Computed values

## HfO2 in Pca21, Ti migration by the interstitial mechanism, path: the lowest for long-range travel along one line, charge +4
r2SCAN meta-GGA results
remark: it may have changed its form; not checked against measurements
activation energy for migration under -2% biaxial strain in the (001) plane: 2.408 eV